At the HLE16 level, In4Ga2PAs5 (P1) shows a calculated widest band gap in the vicinity of the Fermi level of 0.277 eV and a calculated E_LUMO − E_HOMO of 0.277 eV. At the LDA level, the KBiSTe (11-20) surface (R3m) (6.4 Å film) (remark: doubtful: it includes the strain energy of another functional's geometry) shows a surface formation energy of 0.64 J m-2. According to r²SCAN, a Ba atom occupying a Ca lattice site in CaMgSc4O8 (R3m) (1 in 4) has an energy of substitution of 3.34 eV. At the PET-OMAD-S (machine-learned potential) level, Sc4Zn3Al (R-3m) (remark: without LO-TO splitting) shows a highest-frequency Γ mode without LO–TO splitting of 299 cm-1. At the r²SCAN level, the neutral Sr vacancy in SrHgSn (Cmc21) (24-atom cell) shows an average DOS within approximately ±0.4 eV of the Fermi level of 0.296 states/eV per atom. According to GGA-PBEsol, the (11-20) surface of V4SnC2Se (P-6m2) (7.7 Å film) has an average DOS within approximately ±0.2 eV of the Fermi level of 0.888 states/eV per atom. According to r²SCAN, an Au atom occupying a Cd lattice site (site 5 of 5) in Cd5ZnSe5Te (Pmm2) (1 in 10) has a calculated widest band gap in the vicinity of the Fermi level of 0.633 eV and a calculated E_LUMO − E_HOMO of 0.000 eV. According to ωB97X, Rb2NiBr4Cl2 (I4/mmm) has a calculated widest band gap in the vicinity of the Fermi level of 5.042 eV and a calculated E_LUMO − E_HOMO of 5.042 eV.